{"formula": "HfTiS2Se2", "case": "isolated sheet, +1.5% in-plane biaxial strain", "xc": "PBEsol", "ionization potential [eV]": 5.68}
{"formula": "AlGa3N2P2", "sg": "No. 156", "case": "+1.6% equibiaxial strain in (0001)", "xc": "PBEsol", "density of states at the Fermi level [states/eV per atom]": 0.099, "energy relative to the unstrained cell [meV/atom]": 5.258, "mean in-plane stress, positive in tension [GPa]": 3.316}
{"formula": "In3GaP4", "sg": "No. 215", "xc": "PBEsol", "remark": "doubtful", "static dielectric constant": 14.6}
{"formula": "InGaS2", "case": "isolated sheet", "xc": "HSE03", "theoretical smallest direct gap [eV]": 2.607}
{"formula": "Fe3Ga", "sg": "Fm-3m", "case": "on the lattice of Fe3Si", "xc": "RPBE", "theoretical band gap [eV]": 0.00}
{"formula": "Mg3Si2GeN6", "sg": "No. 157", "xc": "HSE06", "theoretical smallest direct gap [eV]": 2.281}
{"formula": "PbVCrO4", "sg": "Pnma", "xc": "r2SCAN", "largest spin moment on one atom [μB]": 2.950}
{"formula": "GdPd", "sg": "No. 63", "case": "under uniaxial strain of -1.5% in the [010] direction, other dimensions fixed", "xc": "PBEsol", "density of states within about 0.2 eV of the Fermi level [states/eV per atom]": 0.739, "mean Fermi velocity [10⁵ m/s]": 4.372, "spin polarisation near the Fermi level [%]": -11.30, "largest spin moment on one atom [μB]": 6.837, "energy relative to the unstrained cell [meV/atom]": 2.260, "uniaxial stress, positive in tension [GPa]": -2.116}
{"formula": "K2MgHfO4", "sg": "No. 12", "case": "uniaxial strain ∥ [001]: +1%", "xc": "PBE0@PBE", "theoretical smallest direct gap [eV]": 6.461}
{"formula": "Ni3Fe", "sg": "R-3m", "xc": "PBE", "density of states within about 0.2 eV of the Fermi level [states/eV per atom]": 1.220, "mean Fermi velocity [10⁵ m/s]": 2.678, "spin polarisation near the Fermi level [%]": -71.65, "largest spin moment on one atom [μB]": 2.622, "experimental value": "Ni3Fe (Cu3Au type (L1_2), Pm-3m): ordered moment 2.97 μB (for Fe, 298 K, neutron diffraction and magnetization)"}
{"formula": "HgVSbO4", "sg": "No. 95", "xc": "PBE+U", "lattice constant a [Å]": 7.083, "lattice constant c [Å]": 9.369}
{"formula": "TaMnSi", "sg": "No. 189", "xc": "r²SCAN+rVV10", "density of states within about 0.2 eV of the Fermi level [states/eV per atom]": 0.842, "spin polarisation near the Fermi level [%]": -54.63, "largest spin moment on one atom [μB]": 2.390}
{"formula": "Cd2AsI", "sg": "No. 156", "xc": "SevenNet-0 (machine-learned potential)", "bulk modulus [GPa]": 17}
{"formula": "W3MoS6Te2", "sg": "No. 6", "xc": "PET-OMAD-S+D3(BJ) (machine-learned potential)", "bulk modulus [GPa]": 72}
{"formula": "AgAu2", "sg": "No. 63", "xc": "vdW-DF2", "density of states within about 0.2 eV of the Fermi level [states/eV per atom]": 0.274}
{"formula": "Cs2FeGaS4", "sg": "C2", "case": "+1.5% biaxial strain in the (001) plane", "xc": "WC", "magnetic moment [μB/atom]": 0.00}
{"formula": "WCrO6", "sg": "No. 65", "xc": "PET-OMAD-S (machine-learned potential)", "lowest optical phonon at the zone centre (negative if imaginary) [cm⁻¹]": -597.7}
{"formula": "beta-NiGa", "xc": "r2SCAN", "elastic constant C44 [GPa]": 96.54, "Poisson's ratio (Hill average)": 0.370}
{"formula": "InGaAs2", "sg": "No. 115", "case": "fixed InGaP2 cell", "xc": "SevenNet-l3i5+D3(BJ) (machine-learned potential)", "remark": "without LO-TO splitting", "highest zone-center phonon [cm-1]": 260}
{"formula": "LiBi2NbO6", "sg": "No. 6", "xc": "PBEsol", "formation energy [eV/atom]": -1.88}
{"formula": "YLuO3", "sg": "No. 156", "xc": "PBEsol", "lowest optical phonon at the zone centre (negative if imaginary) [cm⁻¹]": 122.7, "mean electronic relative permittivity": 4.440, "long-wavelength refractive index (mean over directions)": 2.107, "birefringence (extraordinary less ordinary index)": -0.036}
{"formula": "Cs2PdI6", "sg": "No. 139", "case": "+1% equibiaxial strain in (001)", "xc": "r2SCAN", "theoretical band gap [eV]": 0.44}
{"formula": "Mg2SnSiN4", "sg": "No. 82", "case": "-1.5% equibiaxial strain in (100)", "xc": "PBEsol", "volume [Å³/atom]": 12.0}
{"formula": "HfNbO4", "sg": "P21212", "xc": "LAK", "density of states within about 0.4 eV of the Fermi level [states/eV per atom]": 0.474}